TASK predicts that zinc replacing manganese (Zn_{Mn}) in tetragonal Cs2MnF5 in P4/mmm (on 1 of 4 sublattice sites) (remark: not the ground state) has a calculated maximum bandgap in the neighbourhood of the Fermi energy of 1.365 eV and a calculated energy gap between occupied and unoccupied states of 1.365 eV.
HSE06 gives orthorhombic CdSO4 in Cmcm a calculated maximum bandgap in the neighbourhood of the Fermi energy of 5.040 eV and a calculated energy gap between occupied and unoccupied states of 5.040 eV.
HSE06 gives a neutral hydrogen interstitial (H_{i}) in monoclinic MgMnBi2S4Cl2 in C2/m (supercell of 30 atoms) (remark: not the ground state) a calculated maximum bandgap in the neighbourhood of the Fermi energy of 1.919 eV, a calculated energy gap between occupied and unoccupied states of 1.919 eV, a net spin magnetisation per cell of 14 μ_B and a largest atomic spin magnetic moment of 4.544 μ_B.
HISS gives chromium replacing germanium (Cr_{Ge}) (site 2 of 2) in trigonal Ge3N4 in P31c (on 1 of 12 sublattice sites) a calculated maximum bandgap in the neighbourhood of the Fermi energy of 3.553 eV, a calculated energy gap between occupied and unoccupied states of 3.553 eV, a net spin magnetisation per cell of 2 μ_B and a largest atomic spin magnetic moment of 1.701 μ_B.
optB88-vdW gives bismuth replacing selenium (Bi_{Se}) (site 3 of 4) in triclinic AuPSe4 in P-1 (on 1 of 24 sublattice sites) a calculated maximum bandgap in the neighbourhood of the Fermi energy of 0.459 eV and a calculated energy gap between occupied and unoccupied states of 0.000 eV.
HSE06 predicts that arsenic replacing sulfur (As_{S}) (site 1 of 3) in trigonal MgZn5S3Te3 in P3m1 (on 1 of 9 sublattice sites) has a calculated maximum bandgap in the neighbourhood of the Fermi energy of 1.207 eV and a calculated energy gap between occupied and unoccupied states of 0.000 eV.
r2SCAN predicts that a 2D form of TiSn3S2Se6 has a calculated maximum bandgap in the neighbourhood of the Fermi energy of 0.360 eV and a calculated energy gap between occupied and unoccupied states of 0.360 eV.
DSH gives fergusonite LuNbO4 in C2/c a calculated maximum bandgap in the neighbourhood of the Fermi energy of 6.242 eV and a calculated energy gap between occupied and unoccupied states of 6.242 eV.